Computed values

Compound, Symmetry, Theory, Calculated smallest direct gap [eV]
MgBe2P2, P-3m1, HSEsol, 3.495
NbSe2Cl2, P-1, rVV10, 0.878